Computed values

## cristobalite-like GeSe2 (I-42d, No. 122), Ru_Ge, with the pure elements as reservoirs
r2SCAN+rVV10 with HSE06 band edges results
remark: not checked against measurements
formation energy with Fermi level in mid gap: 1.45 eV
most stable charge with Fermi level in mid gap: 0.00 e

## one Si atom on free-standing monolayer h-BN with a divacancy
HSE06-D3(BJ) on r2SCAN+rVV10 geometries results
remark: r2SCAN+rVV10 missed the one such barrier measured; partly strain, at r2SCAN+rVV10's lattice constant
energy relative to the free atom (at the transition state for passing through): -8.73 eV
energy relative to an adatom on the pristine sheet (at the transition state for passing through): -7.95 eV

## pristine cobalt (0001) substrate, Cl atom (bonded to 3 Co of the surface) of the adsorbed product of the step SiCl4 → SiCl3* + Cl*, coverage 1.19 per nm²
r2SCAN ΔSCF on r2SCAN+rVV10 geometries results
remark: not checked against measurements; the product may have lower forms
core-level Cl 2p3/2 binding-energy shift (relative to Cl bonded to Si in gaseous SiCl4, after adding the adsorbate-free surface's work function): -3.10 eV
initial-state part of the Cl 2p3/2 shift (relative to Cl bonded to Si in gaseous SiCl4, after adding the adsorbate-free surface's work function): 0.16 eV
final-state (screening) part of the Cl 2p3/2 shift (relative to Cl bonded to Si in gaseous SiCl4, after adding the adsorbate-free surface's work function): -3.26 eV

## clean InP(110) slab, surface In atom (bonded to 3 P, and to O of the adsorbate; 0.4 Å below the adsorbate-free surface's top heavy atom) beside reacted H2O2 (split into O (on P) and H2O (on In)), coverage 0.68 per nm²
r2SCAN ΔSCF on r2SCAN+rVV10 geometries results
remark: its lab check passed, but had no case like this; its calibration, in a metal, may not carry over; other products may be lower
core-level In 3d5/2 binding energy (from the vacuum level of the adsorbate-free surface, calibrated to one measured line): 449.20 eV

## GaN capped with SiO2 on its polar surfaces, Si atom (bonded to 2 O at 1.59 Å, 1 N at 1.82 Å and 1 Si at 2.37 Å; 1.3 Å from the defect's centre; 1.1 Å into the amorphous SiO2 from the interface at the N face (000-1) of GaN) at an O vacancy (charge 0; 1.3 Å into the amorphous SiO2 from the interface at the N face (000-1) of GaN) in a stack
r2SCAN ΔSCF on HSE06 geometries results
remark: atoms' shifts narrowly missed their lab check; one small model of the interface; the frozen core made Si's shifts 12% too large in test molecules
core-level Si 2p binding-energy shift (relative to the mean line inside the amorphous SiO2 without the defect): -1.92 eV

## monoclinic ZrO2 (P21/c, No. 14), Ag_Zr, charge +2, spin 1/2, about C1 symmetry, nucleus: Zr with 7 O at 2.03 to 2.28 Å, 2.17 Å from the atom with the most spin
PBEsol on HSE06 geometries results
remark: a lower, rearranged state exists
quadrupole coupling eQVzz/h of ⁹¹Zr: -22.9 MHz
net spin on the atom (in its Voronoi cell): -0.010 electrons

## cubic In2O3, C_O–Mo_In center, charge +3, on the In site with 6 O at 2.18 Å
r²SCAN results
remark: such values missed their lab check
initial-state O 1s binding-energy shift from the perfect crystal (one atom 3.3 Å from the defect's centre, the higher in value of 2 sorts there): 1.28 eV
initial-state O 1s binding-energy shift from the perfect crystal (one atom 3.4 Å from the defect's centre, the lower in value of 2 sorts there): 0.89 eV
initial-state O 1s binding-energy shift from the perfect crystal (one atom 3.4 Å from the defect's centre, the higher in value of 2 sorts there): 1.06 eV
initial-state O 1s binding-energy shift from the perfect crystal (one atom 3.5 Å from the defect's centre): 1.43 eV
initial-state O 1s binding-energy shift from the perfect crystal (one atom 4.6 Å from the defect's centre): 1.32 eV

## vacuum-separated Hf0.5Zr0.5O2 (101) slab containing 6 cation planes and constructed from the tetragonal structure (space group P42/nmc), indexed on a 3.6 × 3.6 × 5.2 Å cell, Hf and Zr in alternate planes, bare, doped with 2 Sm for Hf and 1 O vacancy per 45 Å² cell, dopants in the outermost cation layer
LDA on r2SCAN+rVV10 geometries results
remark: not checked against measurements; the doped film is only metastable
solution energy (taking up bixbyite Sm2O3 and giving off monoclinic HfO2): -1.063 eV per Sm
change on doping in the vacuum-level step (face near the dopants minus far face): -0.23 eV

## In-Ga-Zn oxide (amorphous, 3:1:1 metal atomic ratio), O atom (neighbours In at 2.10 Å (which has 5 O), In at 2.12 Å (5 O), In at 2.16 Å (6 O)), defect-free, quenched sample 8, 1 eV broadening, energy scale calibrated to ZnO's measured peak
LAK with a full core hole on r2SCAN geometries results
remark: such values missed their lab check; a learned potential made the glass
peak energy of the O K-edge absorption (5th of 5 peaks): 542.6 eV

## amorphous La2O3, reaction La-O + NH3 → La-NH2 + H-O of one molecule with one La-O bond, at one 3.6 Å bond picked for a low transition state and for a low product, with the attacked La bonded to 6 O, and the leaving O to 4 La at angles of 75°, 89°, 133° and 148° to the bond
r2SCAN+rVV10 results
remark: a learned potential made the glass; other bonds change too; the molecule falls apart with no barrier; the attacked bond doesn't fully break; counted from a lower form of the glass
zero-point correction to the reaction energy (from the free gas and the empty glass): 0.08 eV

## reaction SiCl* → Cl* + Si* on Si-terminated tetragonal WSi2(112) precovered with 12.1 O per nm², 1.24 nm² cell
r2SCAN+rVV10//rev-vdW-DF2 results
remark: not checked against measurements; the surface itself rearranges; the layer rearranges into a higher form than its reference, and a lower one may exist; an adsorbed state may be short-lived; may include a further rebuilding of the surface; the products may have a lower form, or attract
reaction energy (each species adsorbed separately): -0.47 eV

## h-BN-like bulk AlN (layers kept flat) with 6.25% of the cations replaced by Mg and 2.08% of the N atoms removed for charge compensation, stress-free, one quasi-random Al45Mg3N47 cell
r2SCAN+rVV10 results
remark: not checked against measurements
lattice constant a: 3.316 Å
lattice constant c: 4.132 Å